Crystal; Case; Theory; Remark; Result
amorphous In-Ga oxide (In:Ga = 1:5); nearest metal to an H on metal at an O vacancy holding two H (charge +2); r2SCAN ΔSCF; "not checked against measurements; a learned potential made the glass; without the cell's charged background, about 0.2 eV higher per unit of positive charge; some sites include a lasting rearrangement of the glass"; "Ga 2p core-level shift (CLS) averaged over 9 Ga sites and referenced to the mean Ga binding energy in the defect-free film 0.23 eV; lowest Ga 2p binding energy shift among 9 Ga sites with respect to the Ga average in the defect-free film -0.09 eV; ΔBE(Ga 2p) relative to the Ga mean in the defect-free film (max of 9 Ga sites) 0.56 eV; Ga 2p core-level binding energy shift relative to the Ga average in the defect-free film, averaged over the 4 sites bonded to 3 O and 1 H 0.35 eV; Ga 2p core-level binding energy shift relative to the Ga average in the defect-free film, averaged over the 5 sites bonded to 4 O and 1 H 0.13 eV"
SiO2 on GaN(1-100); "Ga atom (bonded to 3 N at 1.93 to 1.96 Å; 1.9 Å from the defect's centre; 4.4 Å into the GaN from the interface) (the higher in binding energy of 2 such) at an N vacancy (charge +1; 3.4 Å into the GaN from the interface) in a stack"; r2SCAN ΔSCF on HSE06 geometries; "atoms' shifts narrowly missed their lab check; one small model of the interface"; change in the same atom's Ga 2p binding energy on introducing the defect 0.45 eV
Ga₂O₃ (amorphous); "Ga atom (with a share of the trapped electrons; neighbours O at 1.86, 1.88 and 2.12 Å; nearest metal Ga at 2.37 Å; 1.75 Å from the defect) at an O vacancy with one H 3.0 Å away (charge -1; as H on metal; the missing O was bonded to 3 Ga; the metals nearest to the vacant site are Ga at 1.0 Å, Ga at 1.8 Å, Ga at 2.5 Å, Ga at 3.0 Å and Ga at 3.2 Å)"; HSE06 ΔSCF on r2SCAN geometries; "not checked against measurements; a learned potential made the glass; metals trap two of the electrons; includes a lasting rearrangement of the glass; without the cell's charged background, about 0.2 eV higher per unit of positive charge"; Ga 2p XPS binding energy shift vs. the mean over Ga atoms in the defect-free film -0.37 eV
amorphous In-Ga-Zn oxide (In:Ga:Zn = 1:4:1); "Ga atom (with a share of the trapped electrons; neighbours O at 1.92, 1.96 and 1.98 Å; nearest metal In at 2.78 Å; 1.61 Å from the defect) at an O vacancy (charge 0; the missing O was bonded to 3 In and 1 Ga; nearest metals Ga at 1.6 Å, In at 1.8 Å, In at 2.6 Å, In at 2.7 Å and Ga at 3.2 Å)"; r2SCAN ΔSCF; "not checked against measurements; a learned potential made the glass"; Ga 2p XPS binding energy shift vs. the mean over Ga atoms in the defect-free film -0.17 eV
GaN; vacancy-cadmium pair (V_N–Cd_Ga), charge 0, atom: Ga with 3 N at 1.93 to 1.94 Å, 2.0 Å from the defect; HSE06 ΔSCF on r2SCAN geometries; such values missed their lab check, which had only other elements; Ga 2p core-electron binding energy shift (ΔCEBE) relative to the pristine lattice 0.39 eV
amorphous oxide of Ga and Zn in the atomic ratio 5:1; metal with a share of the trapped electrons at an O vacancy (charge 0); LAK ΔSCF on r2SCAN geometries; "not checked against measurements; a learned potential made the glass; some sites include a lasting rearrangement of the glass"; "Ga 2p core-level shift (CLS) averaged over 60 Ga sites and referenced to the mean Ga binding energy in the defect-free film -0.40 eV; lowest Ga 2p binding energy shift among 60 Ga sites with respect to the Ga average in the defect-free film -1.02 eV; ΔBE(Ga 2p) relative to the Ga mean in the defect-free film (max of 60 Ga sites) 0.30 eV; 1-standard-deviation spread of the Ga 2p XPS chemical shift over the 60 sites at which that atom is gallium 0.28 eV; ΔEB(Ga 2p) relative to the Ga average in the defect-free film (mean of the 50 sites coordinated to 3 O) -0.41 eV; ΔEB(Ga 2p) relative to the Ga average in the defect-free film (mean of the 10 sites coordinated to 4 O) -0.33 eV"
GaP; phosphorus-site selenium (Se_P), charge +1, atom: Ga with 3 P at 2.34 Å and 1 Se at 2.52 Å, 2.5 Å from the defect; PBEsol ΔSCF on r2SCAN geometries; "such values missed their lab check, which had only other elements; one k-point can split like atoms by about 0.3 eV"; Ga 2p core-electron binding energy shift (ΔCEBE) relative to the pristine lattice 0.57 eV
amorphous In-Ga-Zn oxide (In:Ga:Zn = 2:3:1); "Ga atom (neighbours O at 1.88, 1.92 and 1.95 Å; H at 1.51 Å; nearest metal Ga at 3.05 Å; 1.51 Å from the defect) at an O vacancy holding one H (charge -1; as H on metal; the missing O was bonded to 2 In and 2 Ga; nearest metals In at 1.6 Å, In at 2.1 Å, Ga at 2.2 Å, Ga at 2.3 Å and Zn at 3.4 Å)"; LAK ΔSCF on r2SCAN geometries; "not checked against measurements; a learned potential made the glass; metals trap two of the electrons, and in HSE06 such forms are almost never as stable as charge +1; without the cell's charged background, about 0.2 eV higher per unit of positive charge"; Ga 2p XPS binding energy shift vs. the mean over Ga atoms in the defect-free film 0.11 eV